First-principles data

## AlN(10-10) with 1 ML NH2 atop surface Al and 1 ML H atop surface N (one per site), band of the rock of NH2 bonded to Al (the lower in wavenumber of 2 such; 2 modes per cell) at the reacting site after the step N-H* + HfCl4 → N-HfCl3* + HCl, 0.9 nm² supercell
r2SCAN+rVV10 results
remark: noisy force constants; the product may have lower forms; less sure, as it couples to atoms that were held
share of the named motion in the band: 61 %

## hydroxylated monoclinic HfO2(-111), with 2.3 terminal OH and 2.3 bridging OH per nm², band of the bend of OH bonded to three Hf (mixed with the antisymmetric Mo-O stretch of O bonded to Hf and Mo; motion of the slab's own bonds; the lower in wavenumber of 2 such; one mode per cell) at the reacting site after the step O-H* + O-MoO2Cl* → (O)2MoO2* + HCl (earlier: MoO2Cl2 binds at O-H and loses Cl as HCl), 1.3 nm² cell
r2SCAN+rVV10 results
remark: other bonds also changed, which the equation doesn't show; the product may have lower forms; less sure, as it couples to atoms that were held
share of the named motion in the band: 34 %

## α-cristobalite SiO2(101) with 4.9 single silanols per nm², band of the antisymmetric Hf-Cl stretch of Cl bonded to Hf (mixed with the torsion of OH bonded to Si; one mode per cell) at the reacting site before the step O-HfCl3* + H2 → O-HfHCl2* + HCl (earlier: HfCl4 binds at O-H and loses Cl as HCl), 1.6 nm² cell
r2SCAN+rVV10 results
remark: less sure, as it couples to atoms that were held
share of the named motion in the band: 63 %

## bare Mo(110), band of the rock of CH3 bonded to Ga and Mo (the lower in wavenumber of 2 such; one mode per cell) at the reacting site after the step GaMe3 → GaMe2* + Me*, 1.1 nm² cell
r2SCAN+rVV10 results
remark: the product may have lower forms
share of the named motion in the band: 75 %

## pristine Al(111) slab, band of the torsion of CH3 bonded to C (mixed with the rock of CH3 bonded to C; one mode per cell) at the reacting site after the step Ru(dmbd)(CO)3 → Ru(dmbd)(CO)2* + CO* (dmbd = 2,3-dimethylbutadiene), 1.1 nm² supercell
r2SCAN+rVV10 results
remark: the product may have lower forms
share of the named motion in the band: 59 %

## a-InGaZnO4 terminated by OH at an areal density of 6.9 nm⁻², band of the bend of OH bonded to two Zn (mixed with the bend of OH bonded to Ga and In; the lower in wavenumber of 2 such; one mode per cell) at the reacting site after the step O-SiH3* + H2O → O-SiH2(OH)* + H2 (earlier: SiH3(NiPr2) binds at O-H and loses NiPr2 as HNiPr2), 1.2 nm² supercell
r2SCAN+rVV10 results
remark: one small patch, and a learned potential made the glass; the product may have lower forms
share of the named motion in the band: 66 %

## Si0.5Ge0.5(100) surface with OH on the dimer Si and H on the dimer Ge, in a zigzag pattern along each row, band of the skeletal bend at Mo bonded to Cl and three O (one mode per cell) at the reacting site after the step O-H* + MoO2Cl2 → O-MoO2Cl* + HCl, 1.2 nm² supercell
r2SCAN+rVV10 results
remark: one random arrangement of the alloy; the product may have lower forms
share of the named motion in the band: 75 %

## Si(100)-(2×1), with one H on each dimer atom, band of the bend of CH bonded to two C (mixed with the C-C stretch of CH bonded to two C; the 3rd highest in wavenumber of 7 such; 2 modes per cell) at the reacting site after the step Si-H* + CoCp2 → Si-C5H5* + CoH(C5H5), 1.2 nm² cell
r2SCAN+rVV10 results
remark: the product may have lower forms
share of the named motion in the band: 75 %

## bare Ir(111), band of the skeletal bend at N bonded to two C and two Ir (mixed with the rock of CH3 bonded to N; the highest in wavenumber of 3 such; one mode per cell) at the reacting site before the step NMe2* + H* → HNMe2 (earlier: HNMe2 dissociates at a bond to H), 1.0 nm² cell
r2SCAN+rVV10 results
share of the named motion in the band: 52 %

## bare Rh(111), band of the rock of CH3 bonded to C (mixed with the wag of CH2 bonded to C and Zn; the 2nd highest in wavenumber of 4 such; one mode per cell) at the reacting site after the step ZnEt2 → ZnEt* + Et*, 1.0 nm² cell
r2SCAN+rVV10 results
remark: the product may have lower forms
share of the named motion in the band: 49 %

## bare (0001)-oriented β-Si3N4 surface, band of the rock of CH3 bonded to Si (the highest in wavenumber of 3 such; one mode per cell) at the reacting site after the step SiMe3(NMe2) → SiMe3* + NMe2*, 1.5 nm² supercell
r2SCAN+rVV10 results
remark: the product may have lower forms
share of the named motion in the band: 75 %

## pristine W(110) slab, band of the skeletal bend at N bonded to two C and two W (mixed with the skeletal bend at W bonded to N and 10 W; the 3rd highest in wavenumber of 3 such; one mode per cell) at the reacting site after the step SiMe3(NMe2) → SiMe3* + NMe2*, 1.1 nm² supercell
r2SCAN+rVV10 results
remark: the product may have lower forms
share of the named motion in the band: 55 %